Computed values

## indium aluminum oxide InAlO₃ (P6₃/mmc), (10-10) surface plane, 11.3 Å film
PBEsol results
surface energy: 1.09 J/m2